DFT results

formula  system  functional  d(Ga–N) at the TS (bond formed) [Å]  d(Cl–Al) at the TS (bond formed) [Å]  R(Ga-Cl) in the transition-state geometry, bond broken [Å]  lower bound on the imaginary frequency of the transition state [cm-1]
clean AlN(000-1)-2×2 with Al adatoms  reaction GaCl3(g) → GaCl2* + Cl* (dissociative adsorption; GaCl2 goes to the N rest atom and Cl to the Al adatom) at an adatom and the nearest rest atom (bare Al and bare N), 1.00 nm² cell  r²SCAN+rVV10  1.91  2.23  2.66  177